We ran PBEsol+D3 on InSbSe2Te (space group No. 160) and found that its ΔHf is -0.3 eV per atom.
When NbReB (space group Fmmm) (+3% uniaxial strain along [001], other dimensions held) is calculated with PBE, the DOS near EF (about ±0.2 eV) is 0.690 states/eV per atom, the E(ε) − E(0) is 16.39 meV/atom and the longitudinal stress in uniaxial tension (+) or compression (−) is 13.60 GPa.